Mg/Ta(100) (single adatom) / r²SCAN+rVV10 / distance to the nearest Ta atom (at the easiest hop's saddle): 2.95 Å / height above the clean surface's outermost atom (at the easiest hop's saddle): 2.44 Å / Bader charge (at the easiest hop's saddle): 0.55 e / magnitude of its Hirshfeld spin moment (at the easiest hop's saddle): 0.00 μB
SiH3N(CH3)2* on CO-precovered Si-terminated t-WSi2(112) (9.6 CO per nm²), supercell area of 1.24 nm² / rev-vdW-DF2 (remark: the surface itself rearranges; the layer rearranges into a lower form than its reference; an adsorbed state may be short-lived; the layer has a lower arrangement that the search missed; the search may have missed a lower arrangement of the layer; may include a further rebuilding of the surface; the layer is metastable) / shortest bond from adsorbate H to surface Si: 1.62 Å / longest C-N bond length within the adsorbate: 1.47 Å / N-Si bond length within the adsorbate: 1.68 Å / longest Si-H bond length within the adsorbate: 1.68 Å
In3AlAs4 in P-43m, Sr atom occupying an Al lattice site, chemically ordered alloy / DD-RSH-CAM (remark: a further charge may be stable; this method missed its lab check) / highest stable charge: 0.00 e / lowest stable charge: -1 e
aluminum and tungsten co-doped HfO2, monoclinic P21/c polymorph, 6.25% and 3.12% of cation sites respectively, stress-free, Hf29Al2WO64 SQS supercell, one configuration / LDA (remark: not checked against measurements) / shortest edge of the pseudocubic cell: 5.026 Å / middle edge of the pseudocubic cell: 5.096 Å / longest edge of the pseudocubic cell: 5.220 Å
Hf0.5Zr0.5O2:Zn (Pca2₁, 3.12% cation-site substitution, 1.56% of O sites vacant for charge balance), (111)-oriented film at +2% epitaxial strain, biaxial, one Zr16Hf15ZnO63 special quasirandom structure, uniform switching in which polar layers become spacers and vice versa / r²SCAN (remark: not checked against measurements) / energy of the reversed state relative to the start, with the dopants left in place: 9.7 meV per formula unit / spontaneous polarization (half the charge switched along c): 42.1 μC/cm²
nitrogen substituting for oxygen near the interface of amorphous HfO2 on amorphous InGa3Zn2O8, a-InGa3Zn2O8 side of interface 1, d = 0.6 Å / HISS (remark: one site in one model; shallow levels aren't counted; includes a wider rearrangement of the stack; a more oxidized form may be more stable) / stable charge with the Fermi level at the VBM of amorphous InGa3Zn2O8: 5 e / stable charge with the Fermi level at the CBM of amorphous InGa3Zn2O8: -1 e
fourth transition state in the aqueous oxidation of the Si-H bond of SiH(NH2)2-H (a cluster model of hydrogen-rich nitride or polysilazane) by HO2⁻, 3 further explicit waters, etchant at 1 mol/L, multistep oxidation; at this point: H-O forms, Si-H breaks, O-O breaks and H transfer / ωB97M-V/SMD//B3LYP-D4 (remark: probably too high, as this functional overestimates saddles with a long O-O bond) / Si-H Wiberg bond order (bond to the leaving group): 0.53 / intrinsic atomic orbital charge on the central Si: 1.34 e / intrinsic atomic orbital charge on the leaving H: -0.22 e
P on Si's site with added H near the interface of HfO2 on Si(001), 3.1 Å into the Si from interface 1, the upper (001) face of Si against HfO2 / HSE06 (remark: one site in one model; its depth differs with its charge; not checked against measurements) / binding energy (positive if bound) relative to a free H atom (charge +1 before and after): 0.97 eV / binding energy (positive if bound) relative to a free H atom (charge 0 before and after): 2.03 eV / binding energy (positive if bound) relative to a free H atom (Fermi level at the VBM of Si): 3.31 eV / binding energy (positive if bound) relative to a free H atom (Fermi level at mid-gap of Si): 2.75 eV / binding energy (positive if bound) relative to a free H atom (Fermi level at the CBM of Si): 2.18 eV
first transition state in the aqueous cleavage of the Al-O bond of Al(OH)2(H2O)-OAl(OH)2(H2O) (a cluster model of Al2O3) by acetic acid, 3 further explicit waters, etchant at 1 mol/L, a path on which the metal first binds the new group; at this point: Al-O forms / ωB97M-V/SMD//B3LYP-D4 / Al-O Wiberg bond order (bond to the leaving group): 0.45 / intrinsic atomic orbital charge on the central Al: 1.49 e / intrinsic atomic orbital charge on the leaving O: -0.91 e / Al-O Wiberg bond order (forming bond): 0.18
a single Y adatom on W(100) / transition-state theory on PBEsol with r²SCAN+rVV10's prefactor (remark: the same calculation in r2SCAN+rVV10 missed its lab check on barriers) / rate per path of hopping in the easiest direction (25 °C): 0.0074 s⁻¹ / rate per path of hopping in the easiest direction (100 °C): 6.4 s⁻¹ / rate per path of hopping in the easiest direction (250 °C): 14000 s⁻¹ / rate per path of hopping in the easiest direction (400 °C): 1e+06 s⁻¹
interstitial H defect in the near-interface region of an amorphous Al2O3/monolayer WSe2 stack, depth of 3.3 Å in amorphous Al2O3 from interface 2, 1 O neighbor(s) in charge state +1, 2 Al neighbor(s) in charge state -1 / HISS (remark: one site in one model; includes a wider rearrangement of the stack; the same calculation in HSE06 missed its lab check) / transition level above valence band of monolayer WSe2 (+1/-1): 1.45 eV
clean GaN(10-10) surface, etch step NF3(g) → 3 F (each on 1 Ga) + N (on 1 N), which frees N2, with the surface's Ga-N formed, and Ga-N and Ga-N parted (NF3 breaking its N-F bond), cell area 0.99 nm² / rev-vdW-DF2//r²SCAN+rVV10 (remark: not checked against measurements) / adsorption energy before reaction (negative if bound): -0.28 eV / reaction energy (from the separated reactants to the product): -7.63 eV
InP in F-43m, Cd_In at the P core of the 90° Shockley partial dislocation, Burgers vector 1/6⟨112⟩, line along ⟨110⟩, glide plane (111), core structure: glide set, with the double-period reconstruction, one defect per 16.7 Å of line / r²SCAN / distance from Cd to its nearest atom (at the core, charge -1): 2.58 Å / Löwdin charge of Cd (at the core, charge -1): 1.27 e / distance of its best site from the core's centre (charge -1): 1.1 Å / excess Voronoi volume of its best site in the clean core (charge -1): 4.4 %
BN in P63mc, wurtzite structure, in tension along [2-1-10], other stresses relaxed / PBEsol (remark: past the first instability in r2SCAN) / true tensile stress (at 17.5% tensile strain): 90.6 GPa / true tensile stress (at 20% tensile strain): 94.1 GPa / true tensile stress (at 22.5% tensile strain): 95.9 GPa / true tensile stress (at 25% tensile strain): 96.0 GPa / true tensile stress (at 27.5% tensile strain): 94.7 GPa / true tensile stress (at 30% tensile strain): 91.9 GPa
an O vacancy with added 2 H near the interface of amorphous SiO2 on β-Ga2O3(-201), 1.0 Å into the β-Ga2O3 from interface 1 / r²SCAN (remark: one site in one model; includes a wider rearrangement of the stack; its depth differs with its charge; not checked against measurements) / passivation reaction energy (negative if exothermic) exchanging atoms with H2 molecules (Fermi level at mid-gap of β-Ga2O3): -0.70 eV
short-circuited V(001)/PbZr0.5Ti0.5O3(001)/V(001) capacitor with a tetragonal P4mm film, 17 cation planes thick, ending in (Zr,Ti)O2, ordered alloy, bcc V strained to fit the film, abrupt single-domain model / r²SCAN+rVV10 (remark: not checked against measurements; the electrode is strained by up to 5.3%; carriers spilled into the film in r2SCAN+rVV10, so barriers and fields reflect a pinned band edge, not the interface) / out-of-plane zero-field polarization of the structure in the film's middle: 83.0 μC/cm² / electric displacement field in the film's middle: 82.6 μC/cm²
a shorted capacitor of wurtzite Al0.86Sc0.14N (0001) between WSi2(110) electrodes, 8 cation planes thick, ordered alloy with zigzag chains of the rarer cation, tetragonal WSi2 strained to fit the film, abrupt single-domain model, at the interface that the polarization points away from / r²SCAN+rVV10 (remark: not checked against measurements; the electrode is strained by up to 7.7%; an electrode reconstructed) / areal density of contacts from the film's Al to the electrode's W: 4.9 per nm² / shortest length of contacts from the film's Al to the electrode's W: 3.10 Å / mean length of contacts from the film's Al to the electrode's W: 3.13 Å / areal density of contacts from the film's Sc to the electrode's W: 4.9 per nm² / shortest length of contacts from the film's Sc to the electrode's W: 3.44 Å / mean length of contacts from the film's Sc to the electrode's W: 3.52 Å
α-cristobalite SiO2(101) with 4.9 single silanols per nm², C atom (in C8H26N4Zr; bonded to 3 H and N; one of 8 alike) of reacted Zr(NMe2)4 (turned into C8H26N4Zr (with H2 from the slab, on O)), coverage 0.61 per nm² / HSE06 ΔSCF on r²SCAN+rVV10 geometries (remark: not checked against measurements; other products may be lower) / core-level C 1s binding-energy shift (relative to C bonded to 3 H and N in gaseous Zr(NMe2)4, a mean over 8 such atoms): 0.47 eV
hydrogen-terminated germanium (110) with one Ge-H bond per top-layer atom, etch step (*Ge)(*GeH)2GeF + HF(g) + HF(g) → (*GeH)2GeF2 + *GeH + HF(g) (HF breaking the Ge-Ge back bond, with a second HF as the proton's relay), cell area 1.36 nm² / HSE06-D3(BJ)//r²SCAN+rVV10 (remark: r2SCAN+rVV10 missed its lab check on barriers; the relay never takes the proton) / activation barrier (from the adsorbed state): 2.01 eV / transition-state energy (relative to the separated reactants): 1.15 eV / reverse barrier (from the adsorbed products): 1.39 eV
Si(100)-(2×1) surface made up of H–Si–Si–OH dimers with all OH groups on one side of the row, band of the Si-O stretch of OH bonded to Si (2 modes per cell) at the reacting site before the step O-H* + MoO2Cl2 → O-MoO2Cl* + HCl, 1.2 nm² surface cell / PBEsol (remark: not checked against measurements) / infrared intensity (per cell, field normal to the surface): 130 km/mol
AlN(10-10), with one NH2 on each top Al and one H on each top N, C atom (in C9H17N2Zr; bonded to 3 H and N; one of 4 alike) of the adsorbed product of the step N-H* + ZrCp(NMe2)3 → N-Zr(C5H5)(NMe2)2* + HNMe2, coverage 1.08 per nm² / HSE06 ΔSCF on r²SCAN+rVV10 geometries (remark: not checked against measurements; the product may have lower forms) / core-level C 1s binding-energy shift (relative to C bonded to 3 H and N in gaseous ZrCp(NMe2)3): -1.37 eV
aqueous cleavage of the Si-O bond of the silicon oxynitride cluster model Si(NH2)(OH)2-OSiH3 by HF2⁻ with NH4⁺, with 3 extra water molecules treated explicitly, 1 mol L⁻¹ preassembled etchant, via an associative pathway / ωB97M-V/SMD//B3LYP-D4 (remark: this method missed its lab check) / electronic energy of the product complex relative to the separated reactants: -98.8 kJ/mol
GB diffusion of C in the Σ5 (310)[001] symmetric tilt GB of fcc Au / PBEsol (remark: the same calculation in r2SCAN missed its lab check) / migration barrier of the interstitial C (along [001]): 0.47 eV / migration barrier of the interstitial C (along [1-30]): 0.62 eV
a 4-atom Re cluster on bare MgO(100), unreacted with the surface / rev-vdW-DF2 (remark: the same calculation in r2SCAN+rVV10 missed its lab check) / energy of the heaped or upright form less the flat-lying form: 0.47 eV
beta-Ga2O3, defect pair of a N atom occupying an O lattice site and a Sn atom occupying a Ga lattice site, charge +1, spin 1/2, on the Ga site with 6 O at a mean 2.00 Å and the O site with 3 Ga at a mean 1.87 Å, about Cs symmetry, nucleus: Ga with 3 O at 1.82 to 1.85 Å and 1 N at 1.89 Å, 1.89 Å from the atom with the most spin, mean of 2 alike / HSE06 (remark: the isotropic part lacks core polarization) / principal ⁶⁹Ga hyperfine value (smallest in size): -102 MHz / principal ⁶⁹Ga hyperfine value (middle in size): -107 MHz / principal ⁶⁹Ga hyperfine value (largest in size): -110 MHz
amorphous indium gallium zinc oxide with an atomic ratio of In:Ga:Zn = 1:3:6, In atom (bonded to 5 O at 2.10 to 2.18 Å), no defects, quench #5 / HSE06 on r²SCAN geometries (remark: such values missed their lab check, which had only other elements; a learned potential made the glass) / quadrupole coupling C_Q of ¹¹⁵In: 348 MHz
Si-Si bond cleavage in SiH(OH)2-SiH3 (a cluster model of silicon) by NH2O⁻ in aqueous solution, 3 extra explicit H2O, [etchant] = 1 M, associative pathway / LC-ωPBE-D3(BJ)/SMD//B3LYP-D4 (remark: this method missed its lab check) / Gibbs energy of the reactant complex relative to the separated reactants (25 °C): -24.1 kJ/mol / Gibbs energy of the first transition state relative to the separated reactants (Si-O forms, 25 °C): 9.2 kJ/mol / Gibbs energy of the first intermediate relative to the separated reactants (adduct, 25 °C): -1.0 kJ/mol / Gibbs energy of the second transition state relative to the separated reactants (Si-Si breaks, 25 °C): 23.2 kJ/mol / Gibbs energy of the second intermediate relative to the separated reactants (with the bond broken and a new group on the center, 25 °C): 3.8 kJ/mol / Gibbs energy of the third transition state relative to the separated reactants (H transfer, 25 °C): 2.6 kJ/mol
amorphous-phase InGaZnO4, In atom (bonded to 5 O; 3.54 Å from the defect) at an O vacancy (charge +2; the missing O was bonded to 1 In, 1 Ga and 2 Zn; nearest metals Zn at 1.9 Å, Ga at 2.0 Å, Zn at 2.4 Å, In at 2.5 Å and Ga at 3.2 Å) / LAK on r²SCAN geometries (remark: such values missed their lab check, which had only other elements; a learned potential made the glass) / quadrupole coupling C_Q of ¹¹⁵In: -178 MHz
pristine ruthenium (0001) substrate, surface Ru atom (bonded to 9 Ru, and to C of the adsorbate; level with the adsorbate-free surface's top heavy atom) beside intact adsorbed ZrCp(NMe2)3, at a coverage of 0.99/nm² / r²SCAN+rVV10 (remark: partly dissociated, with a bond stretched by over 18%) / shortest bond length Ru-Ru: 2.57 Å / longest bond length Ru-Ru: 2.74 Å / bond length Ru-C (to the adsorbate): 2.52 Å
single H trapped at an O vacancy in amorphous In–Ge–O with an In:Ge cation ratio of 5:1, average over sites / HISS + transition-state theory with r²SCAN prefactors (remark: a learned potential made the glass; not checked against measurements; in r2SCAN it would probably ionise first at some sites) / log10 of the lowest-barrier hop's rate per second (charge +1, from H on metal to a hydroxyl, at 100 °C): -2.7 / log10 of the lowest-barrier hop's rate per second (charge +1, from H on metal to a hydroxyl, at 250 °C): 1.8 / log10 of the lowest-barrier hop's rate per second (charge +1, from H on metal to a hydroxyl, at 400 °C): 4.4
Sb_Sn-doped Zn2SnO4 (P4122) at 25% site fraction, 3.1×10²¹ Sb/cm³, neutral dopants in a periodic supercell, undoped r2SCAN lattice parameters, without SOC / TASK on r²SCAN geometries (remark: not checked against measurements) / Fermi level above the conduction band edge (undoped host with as many electrons in jellium): 1.843 eV
aqueous Si(OSiH3)F2-OSiH3 + HF2⁻ reaction (Si–O cleavage, SiO2 cluster model), no further explicit solvent waters, etchant at 1 M, associative pathway / r²SCAN-D4/SMD//B3LYP-D4 (remark: this method missed its lab check; with so few waters the barrier may be far off) / Gibbs energy barrier at 25 °C (largest rise from the reactants or any minimum reached first): 62.1 kJ/mol / log10 of the Eyring rate per bond in s⁻¹ (25 °C, 1 mol/L of etchant): 1.9